Calculated properties

[r2SCAN molecular dynamics] amorphous HfO2 with 6.7 OH per nm², then modified (OH replaced by Cl: 0.8 per nm²), recoil ejection of Cl from the surface, Cl recoil perpendicular to and away from the surface, outermost site, 1 Cl–Hf surface bond, cell area 1.19 nm², 0 K (remark: not checked against measurements; the fragment may still share charge with the slab where its flight was stopped; a learned potential made the glass): recoil ejection threshold = 6.27 eV, threshold recoil energy as a multiple of the removal energy without relaxation = 1.09
[r2SCAN molecular dynamics] Si(100)(2×1) with H–Si–Si–H dimers after replacement of H by F to a coverage of 0.8 × 10¹⁴ atoms/cm², recoil ejection of F from the surface, F recoil perpendicular to and away from the surface, outermost site, 1 F–Si surface bond, cell area 1.18 nm², 0 K (remark: this method missed its lab check on differences between elements' cohesive energies): recoil ejection threshold = 6.64 eV, threshold recoil energy as a multiple of the removal energy without relaxation = 1.14
[r2SCAN molecular dynamics] Cl/Cu(111) at a coverage of 6.1 atoms/nm², recoil ejection of Cl from the surface, PKA: outermost Cl with 3 Cl–Cu bonds to the surface, direction: outward normal, cell: 0.66 nm², temperature: 0 K (remark: this method missed its lab check on differences between elements' cohesive energies): recoil ejection threshold = 3.65 eV, threshold recoil energy as a multiple of the removal energy without relaxation = 1.05
[r2SCAN molecular dynamics] Br/Mo(110) at a coverage of 4.8 atoms/nm², recoil ejection of Br from the surface, PKA: outermost Br with 3 Br–Mo bonds to the surface, direction: outward normal, cell: 0.84 nm², temperature: 0 K (remark: this method missed its lab check on differences between elements' cohesive energies; the fragment may still share charge with the slab where its flight was stopped): recoil ejection threshold = 4.23 eV, threshold recoil energy as a multiple of the removal energy without relaxation = 1.03
[r2SCAN molecular dynamics] bare 4H-SiC(11-20), recoil ejection of C from the surface, PKA: outermost C with 3 C–Si bonds to the surface, direction: outward normal, cell: 1.07 nm², temperature: 0 K (remark: not checked against measurements): recoil ejection threshold = 10.7 eV, threshold recoil energy as a multiple of the removal energy without relaxation = 1.16
[r2SCAN molecular dynamics] α-cristobalite SiO2(101) with 4.9 single silanols per nm², then modified (added HCl: 3.7 per nm²), recoil ejection of HCl from the surface, kick along the outward normal to the group HCl as a whole, which has no covalent bonds to the surface and whose Cl is outermost, 1.63 nm² cell at 0 K (remark: not checked against measurements): recoil ejection threshold = 0.73 eV, threshold recoil energy as a multiple of the removal energy without relaxation = 0.95
[r2SCAN molecular dynamics] rearranged form of amorphous Si3N4 with NH2 and NH, recoil ejection of NH2 from the surface, kick along the outward normal to the group NH2 as a whole, which has 1 N-Si bond to the surface and whose N lies 0.75 Å below the highest atom, 1.16 nm² cell at 0 K (remark: not checked against measurements; a learned potential made the glass; the threshold for a recoil of one of its atoms alone could be quite different): recoil ejection threshold = 5.91 eV, threshold recoil energy as a multiple of the removal energy without relaxation = 1.19
[r2SCAN molecular dynamics] clean In0.5Ga0.5As(110) surface, recoil ejection of As from the surface, kick along the outward normal to the As atom, which has 2 As-In and 1 As-Ga bonds to the surface and is outermost, 1.46 nm² cell at 0 K (remark: not checked against measurements): recoil ejection threshold = 6.87 eV, threshold recoil energy as a multiple of the removal energy without relaxation = 1.32
[r2SCAN molecular dynamics] fluorinated α-Al2O3(1-102), with 8.2 terminal F and 8.2 bridging F per nm², recoil ejection of AlF from the surface, kick along the outward normal to the group AlF as a whole with ligands that it shared with its neighbours, which has 5 Al-O and 2 F-Al bonds to the surface and whose Al lies 3.19 Å below the highest atom, 1.22 nm² cell at 0 K (remark: not checked against measurements; it passes close to another atom; the threshold for a recoil of one of its atoms alone could be quite different): threshold recoil energy (at which the Al leaves as AlF3) = 20.6 eV
[r2SCAN molecular dynamics] clean Si0.5Ge0.5(100)-p(2×2) surface with buckled dimers, recoil ejection of Si from the surface, silicon at a depth of 0.88 Å from the slab's highest atom, attached through 3 Si–Ge bonds, recoiling perpendicularly outward, 0 K, 1.22 nm² cell (remark: not checked against measurements): recoil ejection threshold = 6.22 eV, threshold recoil energy as a multiple of the removal energy without relaxation = 1.05
[r2SCAN molecular dynamics] bare WC(0001), ending in W, recoil ejection of C from the surface, carbon at a depth of 1.35 Å from the slab's highest atom, attached through 6 C–W bonds, recoiling perpendicularly outward, 0 K, 0.88 nm² cell (remark: not checked against measurements; r2SCAN probably overstates the slab's magnetism; it probably has to squeeze past another atom): recoil ejection threshold = 12.2 eV, threshold recoil energy as a multiple of the removal energy without relaxation = 1.17
[r2SCAN molecular dynamics] initially clean TiN(100) with 2.8 Cl atoms added per nm², recoil ejection of Cl from the surface, Cl recoil perpendicular to and away from the surface, outermost site, 1 Cl–Ti surface bond, cell area 0.71 nm², 0 K (remark: not checked against measurements; the fragment may still share charge with the slab where its flight was stopped): recoil ejection threshold = 4.21 eV, threshold recoil energy as a multiple of the removal energy without relaxation = 0.97
[r2SCAN molecular dynamics] single-layer WSe2 nanosheet, recoil ejection of Se from the surface, kick 25° from the outward normal at a random open azimuth to the Se atom, which has 3 Se-W bonds to the surface and is outermost, 1.51 nm² cell at 0 K (remark: not checked against measurements): recoil ejection threshold = 6.30 eV, threshold recoil energy as a multiple of the removal energy without relaxation = 1.08
[r2SCAN molecular dynamics] clean Au(111) surface, recoil ejection of Au from the surface, kick along the outward normal to the Au atom, which has 9 Au-Au bonds to the surface and is outermost, 0.87 nm² cell at 0 K (remark: this method missed its lab check on differences between elements' cohesive energies): recoil ejection threshold = 4.40 eV, threshold recoil energy as a multiple of the removal energy without relaxation = 1.06